First-principles data

unimolecular rate theory on PBE0-D3(BJ) run on gaseous BH3, 10 Pa in 100 Pa of N2 (remark: the same calculation in ωB97M-V missed its lab check on main-group rates; the vapour is mostly oligomers, which may decompose faster; faster routes may be missing) finished: log10 of the total one-step unimolecular decomposition rate by way of monomers in s⁻¹ (100 °C) = -48.2, log10 of the total one-step unimolecular decomposition rate by way of monomers in s⁻¹ (200 °C) = -34.6, log10 of the total one-step unimolecular decomposition rate by way of monomers in s⁻¹ (300 °C) = -25.7, log10 of the total one-step unimolecular decomposition rate by way of monomers in s⁻¹ (400 °C) = -19.4